Computed values

- O4 Se1 Sr1 (space group No. 88): r2SCAN electron occupation of the 4p subshell per selenium atom 1.4, occupied Se 4p band centre relative to the VBM -5.17 eV, electron occupation of the 2p subshell per oxygen atom 5.0, occupied O 2p band centre relative to the VBM -1.99 eV
- Cl1 Cu1 F3 Rb2 (space group No. 41): r2SCAN+U electron occupation of the 2p subshell per fluorine atom 5.8, occupied F 2p band centre relative to the VBM -2.07 eV
- Pd15Cu4In (space group P4/mmm): r2SCAN electron occupation of the 4d subshell per palladium atom 9.3, DOS-weighted average of E − EF over occupied Pd 4d states -2.64 eV, electron occupation of the 3d subshell per copper atom 9.8, DOS-weighted average of E − EF over occupied Cu 3d states -2.06 eV, electron occupation of the 5s subshell per indium atom 1.1, DOS-weighted average of E − EF over occupied In 5s states -6.37 eV
- Co4 Ga5 Mn1 (space group No. 123): r2SCAN electron occupation of the 3d subshell per manganese atom 5.8, DOS-weighted average of E − EF over occupied Mn 3d states -2.53 eV, electron occupation of the 3d subshell per cobalt atom 8.0, DOS-weighted average of E − EF over occupied Co 3d states -1.82 eV, electron occupation of the 4s subshell per gallium atom 1.1, DOS-weighted average of E − EF over occupied Ga 4s states -7.74 eV
- In8 La2 Zn1 (space group No. 123): r2SCAN electron occupation of the 5s subshell per indium atom 1.2, DOS-weighted average of E − EF over occupied In 5s states -5.23 eV, electron occupation of the 5p subshell per indium atom 1.9, DOS-weighted average of E − EF over occupied In 5p states -2.84 eV
- Al4 Pd1 Sc1 (space group No. 63): r2SCAN electron occupation of the 3d subshell per scandium atom 1.9, DOS-weighted average of E − EF over occupied Sc 3d states -1.89 eV, electron occupation of the 4d subshell per palladium atom 9.3, DOS-weighted average of E − EF over occupied Pd 4d states -4.71 eV, electron occupation of the 3p subshell per aluminum atom 2.2, DOS-weighted average of E − EF over occupied Al 3p states -3.62 eV
- Cu3 S2 Te2 Ti1 (space group No. 35): r2SCAN electron occupation of the 3d subshell per copper atom 9.7, DOS-weighted average of E − EF over occupied Cu 3d states -2.32 eV, electron occupation of the 3d subshell per titanium atom 2.9, DOS-weighted average of E − EF over occupied Ti 3d states -2.25 eV, electron occupation of the 5s subshell per tellurium atom 1.8, DOS-weighted average of E − EF over occupied Te 5s states -11.10 eV
- Co1 Ni7 Pt4 (space group No. 2): r2SCAN electron occupation of the 3d subshell per cobalt atom 7.6, DOS-weighted average of E − EF over occupied Co 3d states -2.88 eV, electron occupation of the 3d subshell per nickel atom 8.8, DOS-weighted average of E − EF over occupied Ni 3d states -2.18 eV, electron occupation of the 5d subshell per platinum atom 9.0, DOS-weighted average of E − EF over occupied Pt 5d states -3.90 eV